DFT results

Q: What does r²SCAN give for InGa2Al2N5 (Cm) (remark: without LO-TO splitting)?
A: The highest zone-center phonon is 757 cm-1.

Q: What does HSE06 give for In2Cu2Pt2TiZr (P-4m2)?
A: The lowest optical phonon at the zone centre (negative if imaginary) is 22.68 cm⁻¹.